First-principles data

At the DFT-r2SCAN level, (111) cleavage through a layer of interstitial He in elemental silicon (#227) (1 He per 4 primitive in-plane unit cells (planar density 1.95 × 10¹⁴ cm⁻²), electrically neutral cell, fracture plane between layers initially 2.36 Å apart) (remark: not checked against measurements) shows a rigid ΔW_sep per He atom (doped minus pure crystal) of -0.60 eV, a critical cleavage stress σ_c for rigid separation of 21.3 GPa and a relative change in cohesive strength (peak traction) vs. the pure crystal of -4.3 %. According to r2SCAN-D4//ωB97X-D3(BJ), the gas-phase dissociative ionization e⁻ + InEt2(hmds) → InEt2⁺ + hmds + 2 e⁻ (hmds: bis(trimethylsilyl)amido) (remark: not checked against measurements) has an E_th (thermochemical, 0 K) of 9.10 eV. According to DFT-r2SCAN, an O atom (bonded to 3 In and 1 Zn; 3.41 Å from the defect) at an O vacancy (charge 0; the missing O was bonded to 1 In, 1 Ga and 1 Zn; nearest metals Ga at 1.4 Å, Zn at 1.8 Å, In at 2.2 Å, Zn at 3.0 Å and In at 3.5 Å) in amorphous InGaZnO4 of low density (5.24 g/cm³) (remark: not checked against measurements; a learned potential made the glass; with the core hole its sign may differ) has an initial-state O 1s core-level binding energy shift relative to the O average in the defect-free film of 0.05 eV and an O 1s binding energy shift in the initial-state approximation, relative to the same atom without the defect of 0.06 eV. At the DFT-r2SCAN level, an O vacancy near the interface of amorphous HfO2 on amorphous InGaZnO4 (0.0 Å into the amorphous HfO2 from interface 1) (remark: one site in one model; shallow levels aren't counted; includes a wider rearrangement of the stack; a lower structure may be missing) shows a charge state stable throughout the band gap of amorphous InGaZnO4 of 2 e. According to a mean-field microkinetic model on RPBE//rev-vdW-DF2 (worse than guessing on published processes), thermal ALD of CoSi on Co/Si-terminated CoSi(100) using sequential pulses of CpCo(CO)2, SiHCl3 and H2 (doses: 10 Pa for 2 s then 100 Pa for 10 s then 100 Pa for 10 s, with 5 s purges) (remark: this model missed its lab check; growth from the precursor alone may be false; the model has no sink for the precursor's carbon, so any that stays limits growth; no sign that the precursor is stable; some by-products' volatility is assumed) has an atomic layer deposition window, upper temperature (scanned 50–400 °C) of 275 °C. According to r2SCAN+rVV10, a substrate-free film of 8 cation planes cut parallel to (100) from a halite-type MgO crystal (Fm-3m) (2×2 slab model with a 35 Å² cross section, 5 H2O added to each of its two faces) (remark: this method missed its lab check) has an E_surf (mean of both faces, relative to the crystal and free H2O at 0 K) of -1.0 J m⁻² and a total-energy change on adsorption per H2O added to the pristine slab (negative if stabilizing) of -1.005 eV. At the r2SCAN+rVV10 level, tetragonal (P42/nmc) Hf0.5Zr0.5O2 with Y on 6.25% of the cation sites and compensating vacancies on 1.56% of the O sites (clamped to the polar phase's (001) plane at -1% biaxial strain, in its own lowest orientation, one quasi-random Hf15Zr15Y2O63 cell) shows a mean q_B(Y) of 2.26 e, a mean q_B(Hf) of 2.73 e, a mean q_B(Zr) of 2.70 e and a mean q_B(O) of -1.36 e. At the r2SCAN+rVV10 level, the reaction O-H* + SiH3Cl → O-SiH3* + HCl on a-Si2N2O with mixed termination (1.7 NH2 + 3.4 OH + 3.4 NH per nm²) (A = 1.18 nm² per cell) (remark: one patch of a glass that a learned potential made; the slab has a lower form) shows a d_TS(Si–O) of the bond formed in the reaction of 1.95 Å, an O–H separation at the saddle point for the bond that breaks of 0.97 Å, a Si–Cl separation at the saddle point for the bond that breaks of 2.28 Å, a lower limit of the transition-state imaginary frequency of 211 cm^-1 and a zero-point correction to the activation energy measured from the separated reactants of 0.05 eV. At the DD-RSH-CAM level, a W interstitial defect (W_i) in alpha-gallium(III) nitride (remark: a lower state may be missing; this method missed its lab check on levels) shows a ZPL energy for hole capture by the +2 charge state of 2.00 eV, a Franck–Condon shift for hole capture at charge +2 of 1.31 eV, a luminescence peak if a centre of charge +2 captures a hole radiatively of 0.69 eV and an emission FWHM at 300 K for hole capture in charge state +2 of 0.66 eV. According to harmonic transition-state theory on rev-vdW-DF2, the reaction Mo((CH3)3CN)2(N(CH3)2)2* → Mo(CH3C(CH2)(CH3)N)((CH3)3CN)(N(CH3)2)2* + H* on Mo(110) precovered with 9.1 O per nm² (in-plane cell area 1.75 nm²) (remark: this method missed its lab check on clean surfaces' barriers; may be too fast, as any rise to the separated fragments isn't counted) has a log10 of the reactive sticking coefficient at 300 °C, neglecting site blocking by the layer of 0.0. At the harmonic transition-state theory on optB88-vdW//rev-vdW-DF2 level, the dissociation of adsorbed OH into adsorbed H and O on Rh(111) (remark: the same calculation in rev-vdW-DF2 missed its lab check on barriers) shows a log₁₀ of the forward rate constant k_f (s⁻¹) at 200 °C of 3.8, a log₁₀ of the forward rate constant k_f (s⁻¹) at 300 °C of 5.4, a log₁₀ of the forward rate constant k_f (s⁻¹) at 400 °C of 6.6 and a log10 of the reverse rate constant in s⁻¹ at 300 °C, per site at unit coverages of 2.8. At the DFT-r2SCAN level, ZnO:Ti (P6₃mc) with [Ti] = 8.8×10²⁰ cm⁻³ (2.08% of Zn sites) (periodic dopants in the neutral charge state, lattice vectors of the r2SCAN-relaxed undoped host, spin-orbit effects omitted) (remark: not checked against measurements) shows a mean energy of the second-lowest Ti d level in the conduction band (above the valence band edge) of 2.96 eV, a bottom of the second-lowest Ti d level in the conduction band (above the valence band edge) of 2.92 eV, a top of the second-lowest Ti d level in the conduction band (above the valence band edge) of 3.02 eV, a filling of the second-lowest Ti d level in the conduction band of 0.0 % and a share on Ti of the second-lowest Ti d level in the conduction band of 65 %.